Simulation summary

ωB97M-V//r2SCAN+rVV10 run on fluorinated (10-10)-oriented wurtzite ZnO, fluorine areal density 11.9×10¹⁴ cm⁻², ligand transfer F* + SiHCl(CH3)2 → Cl* + SiHF(CH3)2, which hands Cl to a top Zn atom (originally bonded to 4 F and 1 O), surface area of 1.34 nm² per cell (remark: r2SCAN+rVV10 missed its lab check on barriers; a lower path may exist; a more strongly bound state lies off this path; the surface is metastable, as it has a lower form) finished: overall barrier height with desorption, max(Ej − Ei) for state j after state i = 0.53 eV
HSE06-D3(BJ)//r2SCAN+rVV10 run on amorphous SiO2 (4.1 F nm⁻²), ligand transfer F* + Ga(NMe2)3 → NMe2* + GaF(NMe2)2, which hands NMe2 to a top Si atom (originally bonded to 3 O and 1 F), surface area of 1.45 nm² per cell (remark: r2SCAN+rVV10 missed its lab check on barriers; a lower path may exist; one patch of a glass that a learned potential made; other bonds change too; the saddle may be that of another motion; the surface is metastable, as it has a lower form) finished: overall barrier height with desorption, max(Ej − Ei) for state j after state i = 1.15 eV